Simulation summary

Ca3Ni3Si2 (space group Pnma, No. 62) / PBEsol / electrical resistivity at 300 K 50.0 μΩ-cm
A15 Mo3Sn / PBEsol+SOC / electrical resistivity at 300 K 18.0 μΩ-cm
YNiGe (space group Pnma, No. 62) / r2SCAN / electrical resistivity at 300 K 39.0 μΩ-cm
D023 Pd3In / r2SCAN / electrical resistivity at 300 K 8.6 μΩ-cm
ZrZn (space group Pm-3m, No. 221) / r2SCAN / electrical resistivity at 300 K 28.0 μΩ-cm
Sr3Ta4O12 (space group Im-3, No. 204) / PBEsol+SOC / electrical resistivity at 300 K 15.0 μΩ-cm
CaIr2Ge2 (space group I4/mmm, No. 139) / PBEsol+SOC / electrical resistivity at 300 K 17.0 μΩ-cm
tau-boride Zr2Ni21B6 / r2SCAN / electrical resistivity at 300 K 27.0 μΩ-cm